First-principles data

crystal; case; theory; remark; result
bulk InAs (F-43m) in which Hg substitutes for 6.25% of the In (N_Hg = 1.1×10²¹ cm⁻³); periodic impurity array (q = 0), undoped r2SCAN+rVV10 latt. params., w/o SOC; TASK on r²SCAN geometries; not checked against measurements; "doping-induced valence band edge shift (aligned at the host cores) 0.181 eV; band-unfolding weight of the VBM state 94 %; proportion of the VBM wavefunction residing on Hg 5.3 %; ΔEC on doping (host-core aligned) 0.048 eV; unfolded spectral weight of the conduction band minimum 100 %; Hg contribution to the conduction band minimum 3.5 %"
Mg-doped GaP (F-43m, 7.7×10²⁰ cm⁻³, 3.12% of Ga sites substituted); neutral dopants arranged periodically, fixed undoped r2SCAN cell, without spin-orbit interaction; TASK on r²SCAN geometries; not checked against measurements; "doping-induced valence band edge shift (aligned at the host cores) 0.069 eV; band-unfolding weight of the VBM state 97 %; proportion of the VBM wavefunction residing on Mg 0.4 %; ΔEC on doping (host-core aligned) 0.058 eV; unfolded spectral weight of the conduction band minimum 97 %; Mg contribution to the conduction band minimum 0.2 %"
BP (F-43m) with Ge on 6.25% of the B sites (2.7×10²¹ cm⁻³); periodic array of neutral dopants, at the undoped r2SCAN lattice, no spin-orbit coupling; HSE06 on r²SCAN geometries; not checked against measurements; "doping-induced valence band edge shift (aligned at the host cores) -0.047 eV; band-unfolding weight of the VBM state 97 %; proportion of the VBM wavefunction residing on Ge 4.2 %; ΔEC on doping (host-core aligned) -0.296 eV; unfolded spectral weight of the conduction band minimum 92 %; Ge contribution to the conduction band minimum 8.9 %"
MgZnO2 (Pmc21) with Cl replacing 6.25% of the O atoms, i.e. 2.6×10²¹ Cl atoms per cm³; ordered alloy, periodic array of neutral dopants, site beside 2 Mg and 2 Zn, at the undoped r2SCAN lattice, site symmetry m, no spin-orbit coupling; LAK on r²SCAN geometries; "not checked against measurements; another form is close in energy, and other methods may prefer it"; "doping-induced valence band edge shift (aligned at the host cores) -0.122 eV; band-unfolding weight of the VBM state 87 %; proportion of the VBM wavefunction residing on Cl 0.9 %; ΔEC on doping (host-core aligned) 0.062 eV; unfolded spectral weight of the conduction band minimum 96 %; Cl contribution to the conduction band minimum 3.0 %"
crystalline silicon (Fd-3m) with 3.9×10²⁰ cm⁻³ of lead impurities occupying 0.781% of the lattice sites; neutral dopants arranged periodically, fixed undoped r2SCAN cell, without spin-orbit interaction; r²SCAN; not checked against measurements; "doping-induced valence band edge shift (aligned at the host cores) 0.039 eV; band-unfolding weight of the VBM state 95 %; proportion of the VBM wavefunction residing on Pb 3.4 %; ΔEC on doping (host-core aligned) -0.002 eV; unfolded spectral weight of the conduction band minimum 98 %; Pb contribution to the conduction band minimum 1.2 %"
MgZnO2 (space group 26, Pmc2₁) with an Hf concentration of 6.6×10²⁰ cm⁻³ on Zn sites (3.12% of them); ordered alloy, periodically repeated neutral dopants, lattice constants fixed at the undoped r2SCAN values, no SOC; TASK on r²SCAN geometries; not checked against measurements; "doping-induced valence band edge shift (aligned at the host cores) -0.013 eV; band-unfolding weight of the VBM state 88 %; proportion of the VBM wavefunction residing on Hf 0.0 %"
Al-doped GaP (F-43m, 7.7×10²⁰ cm⁻³, 3.12% of Ga sites substituted); neutral dopants arranged periodically, fixed undoped r2SCAN cell, without spin-orbit interaction; r²SCAN; not checked against measurements; "doping-induced valence band edge shift (aligned at the host cores) -0.015 eV; band-unfolding weight of the VBM state 100 %; proportion of the VBM wavefunction residing on Al 0.4 %; ΔEC on doping (host-core aligned) -0.010 eV; unfolded spectral weight of the conduction band minimum 99 %; Al contribution to the conduction band minimum 1.2 %"
Cd-doped GaSb (F-43m, 5.5×10²⁰ cm⁻³, 3.12% of Ga sites substituted); periodic impurity array (q = 0), undoped r2SCAN+rVV10 latt. params., w/o SOC; TASK on r²SCAN geometries; not checked against measurements; "doping-induced valence band edge shift (aligned at the host cores) 0.101 eV; band-unfolding weight of the VBM state 96 %; proportion of the VBM wavefunction residing on Cd 1.8 %; ΔEC on doping (host-core aligned) 0.075 eV; unfolded spectral weight of the conduction band minimum 95 %; Cd contribution to the conduction band minimum 0.2 %"
crystalline germanium (Fd-3m) with 6.8×10²⁰ cm⁻³ of zinc impurities occupying 1.56% of the lattice sites; periodically repeated neutral dopants, lattice constants fixed at the undoped r2SCAN values, no SOC, L-point conduction band edge; r²SCAN; not checked against measurements; "doping-induced valence band edge shift (aligned at the host cores) 0.197 eV; band-unfolding weight of the VBM state 90 %; proportion of the VBM wavefunction residing on Zn 3.8 %; ΔEC on doping (host-core aligned) 0.087 eV; unfolded spectral weight of the conduction band minimum 95 %; Zn contribution to the conduction band minimum 0.6 %"
H-substituted Zn2SnO4 (P4122) (1.56% O-site substitution, [H] = 7.7×10²⁰ cm⁻³); neutral dopants in a periodic supercell, site with 3 Zn and 1 Sn neighbours, lattice fixed at the undoped host's r2SCAN values, site symmetry 1, without spin-orbit coupling; LAK on r²SCAN geometries; not checked against measurements; "doping-induced valence band edge shift (aligned at the host cores) -0.017 eV; band-unfolding weight of the VBM state 94 %; proportion of the VBM wavefunction residing on H 0.0 %; ΔEC on doping (host-core aligned) 0.108 eV; unfolded spectral weight of the conduction band minimum 97 %; H contribution to the conduction band minimum 1.3 %"
bulk InP (F-43m) in which Hg substitutes for 6.25% of the In (N_Hg = 1.2×10²¹ cm⁻³); periodic impurity array (q = 0), undoped r2SCAN+rVV10 latt. params., w/o SOC; TASK on r²SCAN geometries; not checked against measurements; "doping-induced valence band edge shift (aligned at the host cores) 0.201 eV; band-unfolding weight of the VBM state 93 %; proportion of the VBM wavefunction residing on Hg 5.9 %; ΔEC on doping (host-core aligned) 0.050 eV; unfolded spectral weight of the conduction band minimum 100 %; Hg contribution to the conduction band minimum 2.8 %"
N-site-doped GaN (P63mc, [Cl]/([Cl]+[N]) = 6.25%, N_Cl = 2.7×10²¹ cm⁻³); neutral dopants arranged periodically, fixed undoped r2SCAN cell, without spin-orbit interaction; LAK on r²SCAN geometries; "not checked against measurements; the structure may be peculiar to so small a cell"; "doping-induced valence band edge shift (aligned at the host cores) -0.164 eV; band-unfolding weight of the VBM state 93 %; proportion of the VBM wavefunction residing on Cl 2.0 %"
Te-doped GaP (F-43m, 3.9×10²⁰ cm⁻³, 1.56% of P sites substituted); neutral dopants arranged periodically, fixed undoped r2SCAN cell, without spin-orbit interaction; r²SCAN; not checked against measurements; "doping-induced valence band edge shift (aligned at the host cores) -0.016 eV; band-unfolding weight of the VBM state 99 %; proportion of the VBM wavefunction residing on Te 1.5 %; ΔEC on doping (host-core aligned) -0.038 eV; unfolded spectral weight of the conduction band minimum 97 %; Te contribution to the conduction band minimum 1.6 %"
InAlP2 (space group P-4m2) with 12.5% of the Al atoms replaced by Si (1.4×10²¹ cm⁻³); ordered alloy, periodically repeated neutral dopants, lattice constants fixed at the undoped r2SCAN values, no SOC; HSE06 on r²SCAN geometries; not checked against measurements; "doping-induced valence band edge shift (aligned at the host cores) -0.052 eV; band-unfolding weight of the VBM state 99 %; proportion of the VBM wavefunction residing on Si 0.7 %; ΔEC on doping (host-core aligned) -0.116 eV; unfolded spectral weight of the conduction band minimum 97 %; Si contribution to the conduction band minimum 5.1 %"
N-site-doped InN (P63mc, [Se]/([Se]+[N]) = 6.25%, N_Se = 2.0×10²¹ cm⁻³); neutral dopants arranged periodically, fixed undoped r2SCAN cell, without spin-orbit interaction; LAK on r²SCAN geometries; not checked against measurements; "doping-induced valence band edge shift (aligned at the host cores) -0.064 eV; band-unfolding weight of the VBM state 93 %; proportion of the VBM wavefunction residing on Se 2.8 %; ΔEC on doping (host-core aligned) -0.054 eV; unfolded spectral weight of the conduction band minimum 94 %; Se contribution to the conduction band minimum 1.4 %"
Cl-doped cubic SrTiO3 (Pm-3m) with 4.17% of the O sites substituted (2.1×10²¹ cm⁻³); neutral dopants arranged periodically, fixed undoped r2SCAN cell, without spin-orbit interaction; r²SCAN; "not checked against measurements; forms that distort the whole host were lower"; "doping-induced valence band edge shift (aligned at the host cores) -0.065 eV; band-unfolding weight of the VBM state 96 %; proportion of the VBM wavefunction residing on Cl 3.4 %; ΔEC on doping (host-core aligned) 0.060 eV; unfolded spectral weight of the conduction band minimum 89 %; Cl contribution to the conduction band minimum 1.0 %"
N-site-doped AlN (P63mc, [Bi]/([Bi]+[N]) = 2.78%, N_Bi = 1.3×10²¹ cm⁻³); neutral dopants arranged periodically, fixed undoped r2SCAN cell, without spin-orbit interaction; r²SCAN; not checked against measurements; "doping-induced valence band edge shift (aligned at the host cores) -0.163 eV; band-unfolding weight of the VBM state 85 %; proportion of the VBM wavefunction residing on Bi 1.2 %; ΔEC on doping (host-core aligned) -0.112 eV; unfolded spectral weight of the conduction band minimum 84 %; Bi contribution to the conduction band minimum 0.8 %"
α-Ga2O3 (R-3c) with Mo at 6.25% of the Ga positions and a dopant density of 2.6 × 10²¹ /cm³; neutral dopants arranged periodically, fixed undoped r2SCAN cell, without spin-orbit interaction; LAK on r²SCAN geometries; not checked against measurements; "doping-induced valence band edge shift (aligned at the host cores) -0.078 eV; band-unfolding weight of the VBM state 94 %; proportion of the VBM wavefunction residing on Mo 0.3 %; valence band edge spin splitting (minority minus majority) 0.026 eV; ΔEC on doping (host-core aligned) 0.213 eV; unfolded spectral weight of the conduction band minimum 94 %"
Zn2SnO4 (P4122) with Cl on 6.25% of the O sites (3.1×10²¹ cm⁻³); periodic array of neutral dopants, site beside 3 Zn and 1 Sn, at the undoped r2SCAN lattice, no spin-orbit coupling; TASK on r²SCAN geometries; not checked against measurements; "doping-induced valence band edge shift (aligned at the host cores) -0.098 eV; band-unfolding weight of the VBM state 85 %; proportion of the VBM wavefunction residing on Cl 1.1 %; ΔEC on doping (host-core aligned) -0.141 eV; unfolded spectral weight of the conduction band minimum 94 %; Cl contribution to the conduction band minimum 2.6 %"
α-Ga2O3 (R-3c) with Ge at 6.25% of the Ga positions and a dopant density of 2.6 × 10²¹ /cm³; neutral dopants arranged periodically, fixed undoped r2SCAN cell, without spin-orbit interaction; LAK on r²SCAN geometries; not checked against measurements; "doping-induced valence band edge shift (aligned at the host cores) -0.077 eV; band-unfolding weight of the VBM state 97 %; proportion of the VBM wavefunction residing on Ge 0.1 %; ΔEC on doping (host-core aligned) -0.269 eV; unfolded spectral weight of the conduction band minimum 97 %; Ge contribution to the conduction band minimum 7.0 %"
MgZnO2 (space group 26, Pmc2₁) with an In concentration of 6.6×10²⁰ cm⁻³ on Zn sites (3.12% of them); ordered alloy, periodically repeated neutral dopants, lattice constants fixed at the undoped r2SCAN values, no SOC; r²SCAN; not checked against measurements; "doping-induced valence band edge shift (aligned at the host cores) -0.017 eV; band-unfolding weight of the VBM state 96 %; proportion of the VBM wavefunction residing on In 0.0 %; ΔEC on doping (host-core aligned) -0.142 eV; unfolded spectral weight of the conduction band minimum 96 %; In contribution to the conduction band minimum 8.2 %"
F-doped 2H-WS2 (P63/mmc, 6.25% of S sites substituted, 2.3×10²¹ cm⁻³); bulk layered crystal, periodic neutral dopants, undoped r2SCAN+rVV10 lattice, site symmetry m, no SOC; HSE06 on r²SCAN+rVV10 geometries; "not checked against measurements; another form is close in energy, and other methods may prefer it"; "doping-induced valence band edge shift (aligned at the host cores) -0.049 eV; band-unfolding weight of the VBM state 95 %; proportion of the VBM wavefunction residing on F 0.6 %; valence band edge spin splitting (minority minus majority) 0.054 eV; ΔEC on doping (host-core aligned) -0.010 eV; unfolded spectral weight of the conduction band minimum 67 %"
CdS:In (wurtzite, P6₃mc) with In replacing 2.78% of the Cd atoms (5.5×10²⁰ cm⁻³); periodic impurity array (q = 0), undoped r2SCAN+rVV10 latt. params., w/o SOC; HSE06 on r²SCAN geometries; not checked against measurements; "doping-induced valence band edge shift (aligned at the host cores) -0.031 eV; band-unfolding weight of the VBM state 97 %; proportion of the VBM wavefunction residing on In 0.2 %; ΔEC on doping (host-core aligned) -0.153 eV; unfolded spectral weight of the conduction band minimum 97 %; In contribution to the conduction band minimum 5.3 %"
2H-MoTe2 (P63/mmc) substitutionally doped with niobium to 2.6×10²⁰ cm⁻³ (2% of the molybdenum sites); bulk layered material, ordered neutral dopants, lattice constants fixed at pristine r2SCAN+rVV10 values, SOC neglected; TASK on r²SCAN+rVV10 geometries; not checked against measurements; "doping-induced valence band edge shift (aligned at the host cores) 0.033 eV; band-unfolding weight of the VBM state 96 %; proportion of the VBM wavefunction residing on Nb 2.5 %; ΔEC on doping (host-core aligned) 0.012 eV; unfolded spectral weight of the conduction band minimum 99 %; Nb contribution to the conduction band minimum 0.4 %"